monoclinic YLuO3 in P2_1/m, monoclinic / MACE-MPA-0+D3(BJ) (machine-learned potential) / minimum optical phonon frequency ω_min at the Γ point (imaginary modes negative): 88.89 1/cm
antiperovskite Ca3SnO in Pm-3m, +0.75% biaxial strain in the (001) plane / optB86b-vdW / minimum optical phonon frequency ω_min at the Γ point (imaginary modes negative): 112.2 1/cm
orthorhombic HfSiO4 (hafnium silicate) in Cmmm, orthorhombic, fixed TiSiO4 cell / DFT (PBEsol) / minimum optical phonon frequency ω_min at the Γ point (imaginary modes negative): -81.16 1/cm / average high-frequency dielectric constant: 4.295 [experimental value: unstrained HfSiO4 (phase not stated): electronic permittivity = 3.8]
B1 lead sulfide, -0.75% [001] uniaxial strain / PET-OMat-S (machine-learned potential) / minimum optical phonon frequency ω_min at the Γ point (imaginary modes negative): 40.57 1/cm
Mg2AsCl in P3m1 / PBE+D3(BJ) / minimum optical phonon frequency ω_min at the Γ point (imaginary modes negative): 85.82 1/cm
ScZn3B in Pm-3m / DFT (PBE) / minimum optical phonon frequency ω_min at the Γ point (imaginary modes negative): -137.6 1/cm
wurtzite ZnO in P63mc, +0.75% uniaxial strain along [11-20] / DFT (PBEsol) / minimum optical phonon frequency ω_min at the Γ point (imaginary modes negative): 88.39 1/cm
orthorhombic In2GaSbAs2 in Imm2, orthorhombic / WC / minimum optical phonon frequency ω_min at the Γ point (imaginary modes negative): 50.04 1/cm